Calculated properties

Crystal	Space group	Case	Theory	Remark	Result
GaAlN₂	R3m	(112̄0) facet, 9.4 Å thick layer	DFT (PBEsol)	-	surface energy 2.18 J/m2
GaSb	P3m1	Pb substituting for Ga, 1 in 18	DFT (PBE)	doubtful	energy of substitution 0.93 eV
In₃GaAlPAs₄	Cm	-	r2SCAN meta-GGA	-	mean atomic volume 25.5 A^3/atom
SnSi3Ge4	Pmm2	neutral Si vacancy (site 2 of 2), 32-atom cell	PBE0	-	calculated gap between the highest occupied and lowest unoccupied levels 0.000 eV; total magnetization of the cell 0.000 Bohr magnetons; max. atomic spin moment ms 0.000 Bohr magnetons
CoCu	P-6m2	(11-20) surface, 7.5 Å film	DFT (PBE)	-	average DOS within approximately ±0.2 eV of the Fermi level 1.070 states/eV per atom; spin polarization near the Fermi level -67.18 %; max. atomic spin moment ms 1.866 Bohr magnetons
sanmartinite (ZnWO₄)	-	(001) facet, 7.5 Å thick layer	PET-MAD-S 1.6 (machine-learned potential)	-	surface energy 1.19 J/m2
HfTiN₂	P6̄m2	-	DFT (PBE)	-	formation energy per atom -1.64 eV per atom
CdZnTe2	R3m	Ag substituting for Zn, 1 in 7	SevenNet-l3i5 (machine-learned potential)	-	energy of substitution 0.72 eV
HfSnSe₄	P2/m	S_Se defect (next to 2 Hf and 1 Sn), 1/16 substitution	rev-vdW-DF2	doubtful: it includes the strain energy of another functional's geometry	energy of substitution -0.50 eV
GeSiN₂O	Cm	-	DFT (PBE)	-	lattice parameter a 10.29 Å; cell length b 3.015 Å; lattice constant c 4.822 Å; ρ 3.616 g/cm3; average nearest-neighbour interatomic distance 1.721 Å; lattice parameter β (conventional cell) 117.3 deg
GeSi7	R3m	-	DFT-LDA	-	lattice parameter a 3.847 Å; lattice constant c 37.60 Å
TiNbO₄	I4̄m2	-	MACE-MPA-0 (machine-learned potential)	-	mean atomic volume 12.5 A^3/atom